[rev-vdW-DF2] the reaction HCOOH* → HCOO* + H* on Mo(321) precovered with 2.7 CH2CHCH2 per nm², 1.11 nm² cell (remark: this method missed its lab check on clean surfaces' barriers; any barrier to entering the layer is left out): energy of the transition state relative to the gas-phase reactant = -1.38 eV
[RPBE//rev-vdW-DF2] Nb(CH3)3Cl2* → Nb(CH2)(CH3)2Cl2* + H* on I-precovered, Si-terminated NbSi2(10-12) (5.2 I/nm²), A = 1.53 nm²: energy of the transition state relative to the gas-phase reactant = 2.14 eV
[optB88-vdW//rev-vdW-DF2] (CH3)2NNH2* → N(CH3)2* + NH2* on CO-precovered Ir(111) (7.8 CO/nm²), A = 1.03 nm² (remark: the same calculation in rev-vdW-DF2 missed its lab check on clean surfaces' barriers; the layer rearranges into a higher form than its reference, and a lower one may exist; any barrier to entering the layer is left out): energy of the transition state relative to the gas-phase reactant = -0.40 eV
[optB88-vdW//rev-vdW-DF2] H2* → 2 H* on Si-terminated CoSi2(111) at 9.9 Cl nm⁻² precoverage, A = 1.12 nm² (remark: the same calculation in rev-vdW-DF2 missed its lab check on clean surfaces' barriers; the layer has a lower arrangement that the search missed; the barrier may be too high, as the path starts above the reactants' lowest state; the surface itself rearranges; counts from the reactant's rearranged layer; the top may be too high, as its layer is in a higher form than the reactant's; may include a further rebuilding of the surface; DFT didn't follow the whole path): energy of the transition state relative to the gas-phase reactant = 1.54 eV
[r2SCAN+rVV10//rev-vdW-DF2] surface dissociation of AlH2(acac)* into AlH2* and acac* on Al-terminated NiAl(100), acac: acetylacetonate (remark: the same calculation in rev-vdW-DF2 missed its lab check): energy of the transition state relative to the gas-phase reactant = -3.00 eV
[optB88-vdW//rev-vdW-DF2] dissociation of adsorbed CuCl into Cu and Cl on the Al-terminated (001) surface of θ-CuAl2 at a C2H5 precoverage of 6.2 nm⁻², A = 1.46 nm² (remark: the same calculation in rev-vdW-DF2 missed its lab check on clean surfaces' barriers; the layer has a lower arrangement that the search missed; the surface itself rearranges; any barrier to entering the layer is left out): energy of the transition state relative to the gas-phase reactant = -1.97 eV
[rev-vdW-DF2] reaction Rh(acac)(cod)* → Rh(cyclo[CCH2CH2CHCHCH2CH2CH])(acac)* + H* on Rh(211) precovered with 7.9 NH per nm², 1.78 nm² cell, acac: acetylacetonate, cod: 1,5-cyclooctadiene (remark: this method missed its lab check on clean surfaces' barriers; the surface itself rearranges; the layer rearranges into a higher form than its reference, and a lower one may exist; any barrier to entering the layer is left out): energy of the transition state relative to the gas-phase reactant = -0.04 eV
[RPBE//rev-vdW-DF2] reaction Ti(N(CH3)2)2Cl2* → Ti(N(CH3)2)Cl2* + N(CH3)2* on Al-terminated Al3Ti(110) precovered with 7.1 CH3 per nm², A = 1.4 nm² (remark: the layer has a lower arrangement that the search missed; the layer rearranges into a higher form than its reference, and a lower one may exist; the search may have missed a lower arrangement of the layer; the layer is metastable; only an estimate, as no saddle converged): energy of the transition state relative to the gas-phase reactant = 5.60 eV
[rev-vdW-DF2] reaction chd* → cyclo[CH2CHCHCHCHCH]* + H* on Ru(0001) precovered with 1.3 cod per nm², 1.59 nm² cell, chd: 1,3-cyclohexadiene, cod: 1,5-cyclooctadiene (remark: this method missed its lab check on clean surfaces' barriers; any barrier to entering the layer is left out; the top lies below the separated reactants or products): energy of the transition state relative to the gas-phase reactant = -2.05 eV
[rev-vdW-DF2] the reaction Si3H8* → SiH3SiHSiH3* + H* on Ru/Si-terminated CsCl-type RuSi(110) precovered with 6.2 CO per nm², 0.97 nm² cell (remark: this method missed its lab check on clean surfaces' barriers; the barrier may be too high, as the path starts above the reactants' lowest state): energy of the transition state relative to the gas-phase reactant = -0.36 eV, energy of the transition state less that on the clean surface, both relative to the gas = 2.83 eV
[r2SCAN+rVV10//rev-vdW-DF2] the reaction Ni(CH2CHCH2)(Cp)* → Ni(CH2CHCH)(Cp)* + H* on Ni/Si-terminated NiSi(111) precovered with 2.6 H per nm², 1.16 nm² cell (remark: the same calculation in rev-vdW-DF2 missed its lab check on clean surfaces' barriers; the surface itself rearranges; the layer rearranges into a higher form than its reference, and a lower one may exist): energy of the transition state relative to the gas-phase reactant = -0.30 eV, energy of the transition state less that on the clean surface, both relative to the gas = 0.59 eV
[r2SCAN+rVV10//rev-vdW-DF2] reaction Si2H6* → SiH3SiH2* + H* on Si-terminated IrSi(011) (axes b < a < c) precovered with 4.4 PF3 per nm², A = 1.57 nm² (remark: the same calculation in rev-vdW-DF2 missed its lab check on clean surfaces' barriers; the saddle has no imaginary mode on a rigid slab; any barrier to entering the layer is left out): energy of the transition state relative to the gas-phase reactant = -0.31 eV
[rev-vdW-DF2] the reaction MoO2Br2* → MoO2Br* + Br* on Si-terminated tetragonal MoSi2(112) precovered with 6.5 CH3 per nm², 1.24 nm² cell (remark: this method missed its lab check on clean surfaces' barriers; the layer has a lower arrangement that the search missed; the saddle has no imaginary mode on a rigid slab; the surface itself rearranges; the layer rearranges into a higher form than its reference, and a lower one may exist; may include a further rebuilding of the surface): energy of the transition state relative to the gas-phase reactant = -1.07 eV, energy of the transition state less that on the clean surface, both relative to the gas = 1.87 eV
[rev-vdW-DF2] decomposition of SiH3Cl* into SiH3* and Cl* over Si-terminated C54 TiSi2(111) with CH3 preadsorbed at 10.3 × 10¹⁴ cm⁻², A = 1.36 nm² (remark: this method missed its lab check on clean surfaces' barriers; the layer has a lower arrangement that the search missed; the surface itself rearranges; counts from the reactant's rearranged layer; the top may be too high, as its layer is in a higher form than the reactant's; may include a further rebuilding of the surface; the barrier may be too low, as DFT didn't follow the whole path): energy of the transition state relative to the gas-phase reactant = 2.17 eV
[RPBE//rev-vdW-DF2] the reaction Pt(CH3)3(Cp)* → Pt(CH3)3* + (Cp)* on Si-terminated PtSi(011) (axes b < a < c) precovered with 17.7 Pt per nm², 1.58 nm² cell (remark: the barrier may be far too high, as the path may not begin at the reactant's lowest pose; the surface itself rearranges): energy of the transition state relative to the gas-phase reactant = 0.63 eV
[r2SCAN+rVV10//rev-vdW-DF2] fragmentation of adsorbed W(CH3)6 into adsorbed W(CH2)(CH3)5 and one hydrogen adatom on the Si-terminated (112) face of tetragonal WSi2 with silicon predeposited at an areal density of 14.5 atoms/nm², A = 1.24 nm² (remark: the same calculation in rev-vdW-DF2 missed its lab check on clean surfaces' barriers; the search may have missed a lower arrangement of the layer; a lower path, on which other bonds change too, may exist; the barrier may be too low, as DFT didn't follow the whole path): energy of the transition state relative to the gas-phase reactant = 1.30 eV